Computed values

| crystal | system | method | remark | net s spin on the atom (in its PAW sphere) [electrons] | net p spin on the atom (in its PAW sphere) [electrons] | net d spin on the atom (in its PAW sphere) [electrons] |
|---|---|---|---|---|---|---|
| InGaZnO4 with an amorphous structure | In atom (neighbours O at 2.05, 2.08, 2.09, 2.11 and 2.30 Å; nearest metal Zn at 3.06 Å; 4.64 Å from the defect) at an O vacancy (charge +1; the missing O was bonded to 2 In, 1 Ga and 1 Zn; nearest metals In at 1.8 Å, In at 2.1 Å, Ga at 2.1 Å, Zn at 2.7 Å and In at 3.1 Å) | HSE06 on r2SCAN geometries | a learned potential made the glass | 0.006 | 0.006 | 0.002 |